| Crystal | Space group | System | Theory | Remark | m_e* [m_0] |
|---|---|---|---|---|---|
| Sn3S2Se4 | C2/m | - | rev-vdW-DF2 | doubtful | 0.30 |
| Sn3GeSSe7 | Cm | ultrathin sheet, 2 ML | DFT-r2SCAN | doubtful | 0.33 |
| ZrTeS4 | C2/m | ultrathin sheet, 3 ML | DFT (LDA) | doubtful | 0.18 |
| CsCNSe | Pnma | - | BLYP | - | 0.56 |
| KTlS | Pnma | - | DFT-HSE06 | - | 0.56 |
| zirconium disulfide (ZrS2) | R-3m | ultrathin sheet, 2 ML | HISS | - | 0.48 |
| K4Mg4As2BiSb | I4mm | - | DFT-r2SCAN | - | 0.17 |
| ε-InSe | P-6m2 | sheet, 1 layer | rev-vdW-DF2 | - | 0.18 |